Computed values

Phosphorus at the selenium position (P<sub>Se</sub>) in CaCu<sub>2</sub>Sb<sub>2</sub>O<sub>4</sub>Se<sub>2</sub> (space group P-1) (substituted fraction x = 1/8) was studied in rVV10 (remark: doubtful), where its ΔE<sub>sub</sub> equals 0.92 eV.